| Compound | Symmetry | Method | Result |
|---|---|---|---|
| Cd(BF4)F | C2/c | r2SCAN + spin-orbit coupling | valence-band spin splitting Δ_v 0.00 meV; k-linear spin-splitting coefficient of the valence band 0.00 eV Å; conduction-band spin splitting 0.00 meV; conduction-band spin-splitting coefficient α 0.00 eV Å |
| RhCsH4 | C2/c, no. 15 | r2SCAN + spin-orbit coupling | valence-band spin splitting Δ_v 0.00 meV; k-linear spin-splitting coefficient of the valence band 0.00 eV Å; conduction-band spin splitting 0.00 meV; conduction-band spin-splitting coefficient α 0.00 eV Å |
| YSb3O9 | Cmcm | r2SCAN + spin-orbit coupling | valence-band spin splitting Δ_v 0.00 meV; k-linear spin-splitting coefficient of the valence band 0.00 eV Å; conduction-band spin splitting 0.00 meV; conduction-band spin-splitting coefficient α 0.00 eV Å |
| Ca3YbN2I2 | P3m1 | r2SCAN + spin-orbit coupling | valence-band spin splitting Δ_v 18 meV; k-linear spin-splitting coefficient of the valence band 0.09 eV Å; conduction-band spin splitting 6 meV; conduction-band spin-splitting coefficient α 0.25 eV Å |
| NaKCs2S2 | Ibam, no. 72 | r2SCAN + spin-orbit coupling | valence-band spin splitting Δ_v 0.00 meV; k-linear spin-splitting coefficient of the valence band 0.00 eV Å; conduction-band spin splitting 0.00 meV; conduction-band spin-splitting coefficient α 0.00 eV Å |
| C22H30CdCl2N10O6S2 | P-1, no. 2 | r2SCAN + spin-orbit coupling | valence-band spin splitting Δ_v 0.00 meV; k-linear spin-splitting coefficient of the valence band 0.00 eV Å; conduction-band spin splitting 0.00 meV; conduction-band spin-splitting coefficient α 0.00 eV Å |
| Sr6N3H2Cl | P-3m1, no. 164 | r2SCAN + spin-orbit coupling | valence-band spin splitting Δ_v 0.00 meV; k-linear spin-splitting coefficient of the valence band 0.00 eV Å; conduction-band spin splitting 0.00 meV; conduction-band spin-splitting coefficient α 0.00 eV Å |
| Sr4GeTe5 | I4, no. 79 | r2SCAN + spin-orbit coupling | valence-band spin splitting Δ_v 170 meV; k-linear spin-splitting coefficient of the valence band 0.77 eV Å; conduction-band spin splitting 0.00 meV; conduction-band spin-splitting coefficient α 0.05 eV Å |
| FeB2 | Pnma, no. 62 | r2SCAN + spin-orbit coupling | valence-band spin splitting Δ_v 0.00 meV; k-linear spin-splitting coefficient of the valence band 0.00 eV Å; conduction-band spin splitting 0.00 meV; conduction-band spin-splitting coefficient α 0.00 eV Å |
| Bi2Ca4S | I4/mmm, no. 139 | r2SCAN + spin-orbit coupling | valence-band spin splitting Δ_v 0.00 meV; k-linear spin-splitting coefficient of the valence band 0.00 eV Å; conduction-band spin splitting 0.00 meV; conduction-band spin-splitting coefficient α 0.00 eV Å |
| Ca5Mo2N7 | P-1 | r2SCAN + spin-orbit coupling | valence-band spin splitting Δ_v 0.00 meV; k-linear spin-splitting coefficient of the valence band 0.00 eV Å; conduction-band spin splitting 0.00 meV; conduction-band spin-splitting coefficient α 0.00 eV Å |
| AlBa4SbO8 | Cmmm, no. 65 | r2SCAN + spin-orbit coupling | valence-band spin splitting Δ_v 0.00 meV; k-linear spin-splitting coefficient of the valence band 0.00 eV Å; conduction-band spin splitting 0.00 meV; conduction-band spin-splitting coefficient α 0.00 eV Å |
| ZrBa2F8 | Pnma, no. 62 | r2SCAN + spin-orbit coupling | valence-band spin splitting Δ_v 0.00 meV; k-linear spin-splitting coefficient of the valence band 0.00 eV Å; conduction-band spin splitting 0.00 meV; conduction-band spin-splitting coefficient α 0.00 eV Å |
| CsAl3Se8O21 | P-62c, no. 190 | r2SCAN + spin-orbit coupling | valence-band spin splitting Δ_v 0.00 meV; conduction-band spin splitting 0.00 meV |
| Ag3B5O9 | P212121, no. 19 | r2SCAN + spin-orbit coupling | valence-band spin splitting Δ_v 24 meV; conduction-band spin splitting 0.00 meV |
| Bi2K2SeS3 | P1, no. 1 | r2SCAN + spin-orbit coupling | valence-band spin splitting Δ_v 10 meV; k-linear spin-splitting coefficient of the valence band 0.22 eV Å; conduction-band spin splitting 8 meV; conduction-band spin-splitting coefficient α 0.29 eV Å |